First-principles data

At the HSE06 level, Se_Sn in a puckered SnSe single layer without substrate (remark: the same atoms are lower as another defect; an unsure charge correction; such values missed their lab check) shows a (0/2−) defect level above the top of the valence band of 0.59 eV, a (0/2−) defect level below the bottom of the conduction band of 1.01 eV and a (0/-2) transition level referenced to vacuum of -4.18 eV.
According to HSE06, a substitutional F impurity in Ge (germanium) (remark: an unsure finite-size correction; not converged with the cell's size; spin-orbit coupling matters here, and is left out; a charge may not be stable; this method missed its lab check) has a (0/−) defect level above the top of the valence band of 0.39 eV, a (0/−) defect level below the bottom of the conduction band of 0.37 eV, a (−/2−) defect level above the top of the valence band of 0.51 eV, a (−/2−) defect level below the bottom of the conduction band of 0.25 eV, a (2−/3−) defect level above the top of the valence band of 0.65 eV and a (2−/3−) defect level below the bottom of the conduction band of 0.11 eV.